First-principles data

| Formula | Space group | Method | Result |
|---|---|---|---|
| CoNi2InB | P4/mmm | r2SCAN | real dielectric function ε$_1$(633 nm) -1.8; imaginary dielectric function ε$_2$(633 nm) 14 |
| silver vanadium chloride Ag$_2$VCl$_5$ | Imm2 | r2SCAN+U+rVV10 shifted to the HSE06 gap | long-wavelength limit of the optical refractive index n$_∞$ 1.95; ion-clamped dielectric constant 3.81; refractive index at 589 nm 2.05; static electronic birefringence 0.146; birefringence Δn at 589 nm 0.220; direct-transition absorption onset at α = 1 × 10⁴ cm⁻¹ 2.39 eV |
| strontium lead tin selenide Sr$_2$Pb$_3$SnSe$_6$ | C2/m | r2SCAN+rVV10 | average volume per atom 29.2 Å³/atom |
| Zr$_4$GeC$_2$Sb | P$\bar{6}$m2 | r2SCAN | DOS at the Fermi level 0.48 per eV per atom |
| potassium manganese sulfide KMnS$_2$ | C2/c | r2SCAN | electron density-of-states effective mass 2.4 m0; effective density of states at the conduction band edge at 300 K 9.5e+19 cm⁻³; E(next same-spin CB) − E(lowest CB) 1.62 eV; hole effective mass m$_p$* 2.4 m0; density-of-states mass m$_d$* for holes 7.9 m0; effective density of states in the valence band at 300 K 5.5e+20 cm⁻³ |
| RbOH | P2$_1$/m | r2SCAN | elastic tensor component C$_{46}$ 0.2 GPa |
| Mg3Pd12Al | P4/mmm | r2SCAN | optical absorption per unit volume of a small spherical particle in water between 400 and 700 nm 17 μm²/μm³; optical absorption per unit volume of a small spherical particle in water between 700 and 1350 nm 5.4 μm²/μm³ |
| scandium platinum copper germanide Sc$_3$Pt$_3$CuGe$_2$ | P$\bar{6}$2m | r2SCAN | modulus of rigidity 69.2 GPa; modulus of elasticity in tension 181 GPa; lateral contraction ratio ν 0.31; mass density 10.3 g/cc; inverse volume compressibility 154 GPa; A$_U$ 0.04 |
| thallium indium chromium oxide TlInCr$_2$O$_8$ | C2/m | r2SCAN shifted to the HSE06 gap | refractive index at 589 nm nearly normal to the bc plane 2.11; refractive index n$_b$ at 589 nm 2.19; refractive index at 589 nm at 5° to the c axis 2.21 |
| CdTh(AsO$_4$)$_2$ | I$\bar{4}$m2 | r2SCAN+SOC | valence-band spin splitting Δ$_v$ 16 meV; linear spin-splitting coefficient for holes 0.22 eV Å; spin splitting of the conduction band 0.00 meV |
| ZrNb | P4/nmm | r2SCAN | real dielectric function ε$_1$(633 nm) -8.6; imaginary dielectric function ε$_2$(633 nm) 19 |
| barium tantalum niobium sulfide BaTaNbS$_6$ | P3 | HSE06 | computed band-gap energy 1.80 eV |